Calculated properties

interstitial B in amorphous Ta50N32O18, largest-void insertion with ionic relaxation, mean of the per-site values | r²SCAN (remark: a learned potential made the glass) | net Bader charge on B at the saddle point of the lowest-barrier jump 0.49 e | Bader atomic volume of B at the saddle point of the lowest-barrier jump 7.1 Å^3 | local magnetic moment of B at the transition state of the lowest-barrier jump 0 μB | nearest-neighbor distance of B at the saddle point of the lowest-barrier hop 1.58 angstrom
h-boron nitride in P63/mmc, B(N)-Al(B) associate, at the experimental lattice parameters, charge state -2 | r²SCAN | average Bader charge of 2 B atoms 2.9 Å from the defect center 2.21 e | average Bader charge of 2 N atoms 3.0 Å from the defect center -2.22 e | average Bader charge of 2 N atoms 3.2 Å from the defect center -2.20 e
bare monoclinic HfO2(-111), B atom (bonded to 3 F, and to O of the surface) of intact adsorbed BF3, coverage 0.76 per nm² | r2SCAN on r2SCAN+rVV10 geometries | ground-state Bader charge of B 2.45 e | B Bader charge (core-hole state, incl. hole charge) 2.29 e | Bader electrons gained by the adsorbate upon core-hole creation (overestimates the charge transfer) 0.49
B at an W site in a-Ni55W45, avg. over sites | r²SCAN (remark: a learned potential made the glass) | net Bader charge of B -0.70 e | V_Bader(B) 10.0 Å^3 | B magmom 0 μB | minimum interatomic distance to B 2.13 angstrom
wurtzite GaN in P63mc, B on Ga's site next to interstitial Be, charge +2, atom: B with 3 N at 1.45 to 1.55 Å and 1 Be at 1.89 Å, part of the defect | r²SCAN | ground-state Bader charge of B 2.15 e